DFT results

With RPBE, we obtain for a single Cu adatom on two layers of pseudomorphic Re on Ru(0001) (remark: the same calculation in r2SCAN+rVV10 missed its lab check on metal adatoms; the added element's arrangement is assumed) an adsorption energy from the free atom (negative if bound) of -2.900 eV.